First-principles data

We ran DFT-r2SCAN on K₄Ba₂Bi₂O (I4/mmm) and found that its electronic permittivity is 7.12.
We ran r²SCAN+rVV10, for the best-conducting or the mean polarisation on Ca₂Tl₅N (P-3m1) (wavelength: 633, thickness: 10) and found that its energy of the lowest plasmon for the best-conducting or the mean polarisation is 10.40 eV.
We ran r²SCAN+rVV10 on Tl3AsTe3 (R3m) and found that its volume is 34.9 Å³/atom.
When Ca₃MgHg₄ (Im-3m) is calculated with DFT-r2SCAN, the volume is 25.2 Å³/atom.
When 1T-NiTe₂ (P-3m1) is calculated with r²SCAN+rVV10, the mean absorption of a small sphere in water from 700 to 1350 nm is 3.9 μm² per μm³ and the mean absorption of a small sphere in water from 400 to 700 nm is 21.2 μm² per μm³.
When CsCuS2 (Cmcm) is calculated with DFT-r2SCAN, the volume is 35.4 Å³/atom.
When ThB2C (R-3m) is calculated with DFT-r2SCAN, the net moment is 0.00 μB/atom.
When LiMgCd3P3 (Cm) is calculated with DFT-r2SCAN, the energy of formation is -0.44 eV/atom.
We ran DFT-HSE06 on BaSr₄CaO₆ (C2/m) and found that its volume is 17.2 Å³/atom.
We ran DFT-r2SCAN on MgAl2Te4 (I-42m) and found that its electronic permittivity is 6.39.
When PdGaAl (Pnma) is calculated with DFT-PBEsol, the volume is 17.0 Å³/atom.
When Cs2KSbF6 (R3m) is calculated with DFT-HSE06, the theoretical band gap is 5.46 eV.